DFT results

MACE-MPA-0+D3(BJ) (machine-learned potential) run on Sn2S3Se (Cm, no. 8), nanosheet, thickness 1 layer finished: cleavage energy = 0.37 J m⁻²
r2SCAN+D3(BJ) run on Zr2SeTe3 (P-3m1, no. 164), nanosheet, 3-layer finished: cleavage energy = 0.38 J m⁻²
DFT-LDA run on SiTe (Cmc21, no. 36), nanosheet, 3-layer finished: cleavage energy = 0.26 J m⁻²
rVV10 run on TaFeTe2 (P3m1), sheet, 1 layer finished: cleavage energy = 0.46 J m⁻²
rVV10 run on Hf2TiSe4Te2 (Cm, no. 8), nanosheet, 2-layer finished: cleavage energy = 0.41 J m⁻²
HSE06+D3 run on AgInP2Se6 (P-31c, no. 163), nanosheet, 4-layer finished: cleavage energy = 0.23 J m⁻²
HSE06+D3 run on CoAsO4 (C2/m, no. 12), nanosheet, 4-layer finished: cleavage energy = 0.30 J m⁻²
rVV10 run on CdI2-type SiS2, nanosheet, 3-layer finished: cleavage energy = 0.39 J m⁻²
rVV10 run on TiMo2S6 (Cm, no. 8), nanosheet, thickness 1 layer finished: cleavage energy = 0.47 J m⁻²
HSE06+D3 run on Bi2Sb4SeTe8 (Cm, no. 8), nanosheet, thickness 1 layer finished: cleavage energy = 0.25 J m⁻²
HSE06+D3 run on BiTe2Br4 (P-1, no. 2), nanosheet, 2-layer finished: cleavage energy = 0.22 J m⁻²
r2SCAN+D3(BJ) run on W4MoS7Se3 (Cm, no. 8), nanosheet, 2-layer finished: cleavage energy = 0.47 J m⁻²